1. monoclinic ZrO2 (P21/c) alloyed with Lu and Ta at 6.25% and 6.25% of the metal sites, respectively, stress-free, one quasi-random Zr28Lu2Ta2O64 cell: r2SCAN+rVV10 monoclinic angle 99.1 deg, V per cation 34.97 Å3
2. monoclinic ZrO2 (P21/c) alloyed with La and Nb at 6.25% and 6.25% of the metal sites, respectively, stress-free, one quasi-random Zr28La2Nb2O64 cell: r2SCAN+rVV10 monoclinic angle 98.7 deg, V per cation 35.52 Å3
3. In-doped monoclinic HfO2 (P21/c) with In on 6.25% of cation sites and charge-compensating vacancies on 1.56% of O sites, clamped to the polar phase's (001) plane at -2% biaxial strain, in its own lowest orientation, one quasi-random Hf30In2O63 cell: r2SCAN+rVV10 monoclinic angle 98.0 deg, V per cation 33.44 Å3, average in-plane stress (positive = tensile, negative = compressive) -9.5 GPa
4. monoclinic ZrO2 (P21/c) alloyed with Zn and W at 3.12% and 3.12% of the metal sites, respectively, stress-free, one quasi-random Zr30ZnWO64 cell: r2SCAN+rVV10 monoclinic angle 99.0 deg, V per cation 34.81 Å3
5. tungsten-doped monoclinic HfO2, S.G. P21/c, cation-site fractions 12.5% W and 6.25% compensating vacancies, stress-free, one quasi-random Hf26W4O64 cell: r2SCAN+rVV10 monoclinic angle 99.7 deg, V per cation 33.98 Å3
6. Ce-doped m-Hf0.5Zr0.5O2 (P21/c), 12.5 cat% Ce, clamped to the polar phase's (001) plane at -2% biaxial strain, in its own lowest orientation, one quasi-random Hf14Zr14Ce4O64 cell: r2SCAN+rVV10 (remark: the monoclinic phase is strongly distorted) monoclinic angle 98.4 deg, V per cation 34.85 Å3, average in-plane stress (positive = tensile, negative = compressive) -7.1 GPa
7. Ni-doped monoclinic HfO2 (P21/c) with Ni on 6.25% of cation sites and charge-compensating vacancies on 3.12% of O sites, stress-free, one quasi-random Hf30Ni2O62 cell: r2SCAN+rVV10 monoclinic angle 99.5 deg, V per cation 34.16 Å3, N↑ − N↓ spin moment per cell, starting from parallel spins 4 μB
8. monoclinic P21/c HfO2, clamped to the polar phase's (101) plane at 0% biaxial strain, in its own lowest orientation: r2SCAN+rVV10 (remark: the monoclinic phase is strongly distorted) monoclinic angle 94.0 deg, V per cation 35.40 Å3, average in-plane stress (positive = tensile, negative = compressive) 2.6 GPa
9. Hf0.5Zr0.5O2:La,Ce (P21/c monoclinic), La on 6.25% and Ce on 3.12% of cation sites, compensating vacancies on 1.56% of O sites, stress-free, one quasi-random Zr15Hf14La2CeO63 cell: r2SCAN+rVV10 monoclinic angle 98.1 deg, V per cation 35.34 Å3
10. Sm-doped monoclinic ZrO2 (P21/c) with Sm on 12.5% of cation sites and charge-compensating vacancies on 3.12% of O sites, stress-free, one quasi-random Zr28Sm4O62 cell: r2SCAN+rVV10 monoclinic angle 98.6 deg, V per cation 36.00 Å3
11. monoclinic ZrO2 (P21/c) alloyed with Mg and Mo at 3.12% and 3.12% of the metal sites, respectively, stress-free, one quasi-random Zr30MgMoO64 cell: r2SCAN+rVV10 monoclinic angle 99.0 deg, V per cation 34.82 Å3
12. monoclinic (P21/c) Hf0.5Zr0.5O2 with Al on 6.25% of the cation sites and compensating vacancies on 1.56% of the O sites, stress-free, one quasi-random Hf15Zr15Al2O63 cell: r2SCAN+rVV10 monoclinic angle 99.3 deg, V per cation 34.40 Å3
13. Hf0.5Zr0.5O2:Y,Gd (P21/c monoclinic), Y on 6.25% and Gd on 6.25% of cation sites, compensating vacancies on 3.12% of O sites, stress-free, one quasi-random Hf14Zr14Y2Gd2O62 cell: r2SCAN+rVV10 monoclinic angle 98.8 deg, V per cation 35.39 Å3
14. Ca-doped monoclinic ZrO2 (P21/c) with Ca on 3.12% of cation sites and charge-compensating vacancies on 1.56% of O sites, clamped to the polar phase's (001) plane at -1% biaxial strain, in its own lowest orientation, one quasi-random Zr31CaO63 cell: r2SCAN+rVV10 monoclinic angle 98.2 deg, V per cation 34.54 Å3, average in-plane stress (positive = tensile, negative = compressive) -5.2 GPa
15. Y-doped monoclinic HfO2 (P21/c) with Y on 6.25% of cation sites and charge-compensating vacancies on 1.56% of O sites, stress-free, one quasi-random Hf30Y2O63 cell: r2SCAN+rVV10 monoclinic angle 99.2 deg, V per cation 34.61 Å3
16. Hf0.5Zr0.5O2:Al,Ti (P21/c monoclinic), Al on 12.5% and Ti on 6.25% of cation sites, compensating vacancies on 3.12% of O sites, stress-free, one quasi-random Hf13Zr13Al4Ti2O62 cell: r2SCAN+rVV10 monoclinic angle 98.9 deg, V per cation 33.65 Å3